DFT results

At the HISS level, a neutral Te vacancy (site 2 of 4) in a sheet of ReTe2 (36-atom cell) (remark: doubtful) shows an IP of 5.0 eV.
At the r2SCAN level, a (11-20) slab of HgMgTe4Zn2 (space group P3m1, No. 156) (6.6-Å-thick slab) shows an IP of 5.6 eV.
According to r2SCAN+rVV10, a (100) slab of ordered AlAs0.2Sb0.8 (space group Imm2, No. 44) (4.3-Å-thick slab) has an IP of 5.5 eV.
At the r2SCAN+rVV10 level, a Bi substitutional on Se in a sheet of SeSi2 (substitution level 1/16) (remark: doubtful) shows an IP of 4.8 eV.
At the HISS level, a (100) slab of HOSeY (space group P2_1/m, No. 11) (10.3-Å-thick slab) shows an IP of 6.1 eV.
According to PBEsol, a (100) slab of CdS2Se3Zn4 (space group Imm2, No. 44) (7.9-Å-thick slab) has an IP of 5.8 eV.
According to r2SCAN, the (100) surface of BeZnS2 (space group Pna21) (6.2 Å film) has an IP of 6.5 eV.
According to HSE06, a (001) slab of α-Br2Ga (15.0-Å-thick slab) has an IP of 7.3 eV.
At the HSE06 level, the (010) surface of ZrO2 (space group C2/m) (10.4 Å film) shows an IP of 6.7 eV.
At the HSE06+D3 level, a sheet of ZrSnS4 (space group Cm) (4 layers) shows an IP of 7.2 eV.
At the HSE06 level, a (100) slab of ordered In0.6Ga0.4P (space group I-4m2, No. 119) (6.0-Å-thick slab) shows an IP of 5.6 eV.
According to HSE06, the (100) surface of Mg2CdZn2Se5 (space group Imm2) (4.1 Å film) has an IP of 6.6 eV.
At the r2SCAN+D3(BJ)-ATM level, a (010) slab of BiO8SbSc2 (space group Cmmm, No. 65) (6.9-Å-thick slab) shows an IP of 7.8 eV.
According to TM, a (010) slab of GaInS2Se (space group Cm, No. 8) (5.7-Å-thick slab) has an IP of 6.0 eV.
According to HSE06, a (010) slab of MoO4Zn (space group P2_1/c, No. 14) (10.2-Å-thick slab) has an IP of 8.7 eV.
According to HISS+SOC, a (110) slab of Bi2O6Se (space group Ccce, No. 68) (5.3-Å-thick slab) has an IP of 7.7 eV.